Calculated properties

orthorhombic AlLiO6Ti2 [Pmm2, orthorhombic], pressurized to 6 GPa by DFT-LDA (remark: doubtful) => hole effective mass (harmonic mean over directions) 1.506 m_e
trigonal C4Ge2Pb5Sn [P3m1, trigonal], pressurized to 0.5 GPa by MACE-MPA-0 (machine-learned potential) => cell volume per atom 22 Å^3/atom
orthorhombic Hf2N4TiZr [Cmmm, orthorhombic], pressurized to 4 GPa by GGA-PBEsol => cell volume per atom 11 Å^3/atom
monoclinic Ag2As2S3Te3 [Cm, monoclinic], +1% biaxial strain parallel to (001), zero out-of-plane strain by GGA-PBEsol => DOS near EF (about ±0.2 eV) 0.340 states/eV per atom
TiNbN2 [P4/mmm] by GGA-PBE (remark: doubtful) => average Fermi velocity 7.785 10⁵ m/s
cubic aluminum fluoride, -2% biaxial strain parallel to (001) by GGA-PBEsol (remark: doubtful) => hole effective mass (harmonic mean over directions) 2.213 m_e
Zn4SnS6 [Cc] by GGA-PBEsol => ρ 4.063 g/cc, average distance from each atom to its closest neighbor 2.356 Å, a-axis length 11.86 Å, b-axis length 7.003 Å, length of lattice vector c 11.84 Å, conventional unit-cell parameter β 107.8 degrees
Tl2CsScF6 [I4/m] by PET-MAD-S 1.6+D3(BJ) (machine-learned potential) => lowest optical phonon frequency at Γ (imaginary shown as negative) -62.87 cm^-1
rhombohedral As3GaIn3Sb [R3m, rhombohedral], -1% biaxial strain parallel to (0001) by MACE-MPA-0 (machine-learned potential) => strain energy 1.919 meV per atom, ⟨σ∥⟩ (tension positive) -1.046 GPa
tetragonal Li3Sb (lithium antimonide) [P4/mmm, tetragonal] by PET-MAD-S 1.6 (machine-learned potential) => enthalpy of formation -0.5 eV/atom
tetragonal Hg4MgSeTe4 [I-4, tetragonal], -1.5% [110] uniaxial strain by DFT-LDA => strain energy 0.637 meV per atom, uniaxial stress (+ tensile, − compressive) -0.424 GPa
ReRu [R-3m] by LAK => DOS near EF (about ±0.2 eV) 0.925 states/eV per atom